## H_i in a-In-Ga-Mg-O (In:Ga:Mg = 1:1:1), average for O sites with 1 In, 1 Ga and 1 Mg nearest neighbors
DFT-r2SCAN results
remark: a learned potential made the glass; not checked against measurements
ΔE_site relative to the average oxygen site (charge +1): -0.18 eV

## H_i in a-In-Ga-Sn-O (In:Ga:Sn = 4:1:1), averaged over O sites with 3 In + 1 Sn neighbours
DFT-r2SCAN results
remark: a learned potential made the glass; not checked against measurements
ΔE_site relative to the average oxygen site (charge +1): 0.25 eV

## interstitial H in amorphous In-Hf-O with an In/Hf atomic ratio of 5/1, average for O sites with 4 In nearest neighbors
DFT-r2SCAN results
remark: a learned potential made the glass; not checked against measurements
ΔE_site relative to the average oxygen site (charge +1): 0.09 eV